| Formula | Space group | Case | Theory | Result |
|---|---|---|---|---|
| Al6P5As | P-4m2 | -0.8% uniaxial strain along [001] | SOGGA11 | energy relative to the unstrained cell 0.296 meV/atom; uniaxial stress, positive in tension -0.540 GPa |
| GaAl₂N₃ | P4/nmm | +2.4% biaxial strain parallel to (110), zero out-of-plane strain | PET-OMat-S+D3(BJ) (machine-learned potential) | energy relative to the unstrained cell 15.65 meV/atom; mean in-plane stress, positive in tension 11.33 GPa |